Calculated properties

According to r2SCAN meta-GGA, AlAs3N3Sb (Cm, monoclinic) has a formation enthalpy of 0.3 eV/atom.